* N diffusion along the (10-12)[1-210] symmetric tilt grain boundary in hcp Ru: DFT-PBEsol (remark: the same calculation in r2SCAN missed its lab check) migration barrier of the interstitial N (along [1-210]) 0.78 eV, migration barrier of the interstitial N (along [10-1-1]) 2.01 eV
* gaseous TiF2I2: ωB97X-D3(BJ) dipole moment 0.73 D
* the reaction Si2Cl6* → 2 SiCl3* on Si-terminated TaSi2(10-12) precovered with 2.6 N(CH3)2 per nm², 1.53 nm² cell: r2SCAN+rVV10//rev-vdW-DF2 (remark: the same calculation in rev-vdW-DF2 missed its lab check on clean surfaces' barriers; a lower path, on which other bonds change too, may exist; only an estimate, as no saddle converged) activation barrier from the adsorbed reactant 1.65 eV, energy of the transition state relative to the gas-phase reactant 0.97 eV, energy of the transition state less that on the clean surface, both relative to the gas 0.60 eV
* CoSi2 [Fm-3m], Ni randomly substituted for Co, concentration 75% on the cobalt sublattice, 25.1 per 100 sites overall: DFT-PBEsol shortest distance from Co to the nearest Co 3.78 Å, shortest distance from Co to the nearest Ni 3.76 Å, shortest distance from Co to the nearest Si 2.27 Å, shortest distance from Ni to the nearest Ni 3.76 Å, shortest distance from Ni to the nearest Si 2.29 Å, shortest distance from Si to the nearest Si 2.61 Å
* isolated slab with 6 metal-atom layers built from bulk P21/c ZrO2 in the (-111) orientation, without passivation, 1 Hf_Zr per 44 Å² cell, dopants in the top cation layer: one-shot HSE06 on r2SCAN+rVV10 orbitals and geometries (remark: not checked against measurements) solution energy (taking up monoclinic HfO2 and giving off monoclinic ZrO2) 0.058 eV per Hf
* 4H-SiC [P63mc], As on Si's site next to a vacancy of Si, on the hexagonal site of Si and the quasi-cubic site of Si, net spin 2 μB at charge +1 and 3 μB at charge 0, in a metastable form at charge +1: HSE06 + one-dimensional multiphonon theory (remark: the same atoms are lower as another defect; may be a broken-symmetry spin state; the spin is unsure; such values missed their lab check badly, and real capture can be far faster) direct multiphonon capture cross-section at 300 K (hole capture at charge 0) 6.4e-17 cm², direct multiphonon capture cross-section at 150 K (hole capture at charge 0) 6.2e-17 cm², direct multiphonon capture cross-section at 450 K (hole capture at charge 0) 8.2e-17 cm², direct multiphonon capture coefficient at 300 K (hole capture at charge 0) 5.8e-10 cm³/s, activation energy of the capture cross-section near 300 K (hole capture at charge 0) 0.01 eV
* beta-Si3N4, pair made of Ge on the Si site and P on the Si site, net magnetization 1 μB (q = 0), 0 μB (q = -1), metastable geometry for q = -1: DFT (r2SCAN) (remark: one charge is never the lowest (negative U); such barriers missed their lab check, and real ones can be far lower) classical capture barrier from the configuration-coordinate curves (electron capture at charge 0) 0.00 eV, Marcus capture barrier (electron capture at charge 0) 0.01 eV, Marcus capture barrier (hole capture at charge -1) 0.83 eV
* gaseous ZrF4(NHMe2), name: (dimethylamine)tetrafluorozirconium: binary-encounter-Bethe (BEB) theory on G0W0 levels//ωB97X-D3(BJ) (remark: not checked against measurements) peak total electron-impact ionization cross section 16.4 Å², electron energy at the peak of the ionization cross section 98 eV
* anatase-type TiO2 containing 1 interstitial Li and 1 Ti-site In for every 16 formula units, zero-stress geometry, most favorable configuration found, SG Pmm2, directions from the ideal anatase cell, a ≤ b: DFT (LDA) (remark: the same calculation in r2SCAN+rVV10 missed its lab check; functionals give different space groups; the cell is polar, so this may be a frozen ferroelectric's response) soft-mode frequency along a 28 cm-1, soft-mode frequency along b 55 cm-1, soft-mode frequency along c 319 cm-1, soft-mode share of the ionic permittivity along a 0.76, soft-mode share of the ionic permittivity along b 0.31, soft-mode share of the ionic permittivity along c 0.27
* silanol-terminated alpha-quartz SiO2 (0001) surface, 9.7 OH nm⁻², all geminal, etch step (*O)2Si(OH)2 + HF(g) + MeOH(g) → (*O)2SiF(OH) + CH3OH(g) + H2O(g) (HF replacing OH, with MeOH as the proton's relay), cell area 1.44 nm²: transition-state theory on RPBE//r2SCAN+rVV10 (remark: r2SCAN+rVV10 missed its lab check on barriers) log10 of the rate constant of crossing the barrier in s⁻¹ (from the adsorbed state, 25 °C) -6.5, log10 of the rate constant of crossing the barrier in s⁻¹ (from the adsorbed state, 250 °C) 1.6, log10 of the rate constant of crossing the barrier in s⁻¹ (from the adsorbed state, 600 °C) 5.9
* HfO2 in the tetragonal P42/nmc structure with La replacing 6.25% of the cations, charge-balanced by vacancies on 1.56% of the O sites, on a (001) polar-phase template at -3% epitaxial strain, in its own energetically favored orientation, one Hf30La2O63 quasirandom configuration: r2SCAN+rVV10 (remark: this method missed its lab check; the tetragonal cell is distorted, and is tetragonal only on average) energy relative to the polar Pca21 film 33.1 meV per formula unit
* clean (-111)-oriented monoclinic ZrO2 surface, Cl atom (bonded to Si, and to Zr of the surface) of intact adsorbed SiH2Cl2, at a coverage of 0.75/nm²: PBEsol ΔSCF on r2SCAN+rVV10 geometries (remark: not checked against measurements; at best metastable, as a reacted form is lower) core-level Cl 2p3/2 binding-energy shift (relative to Cl bonded to Si in gaseous SiH2Cl2) -2.03 eV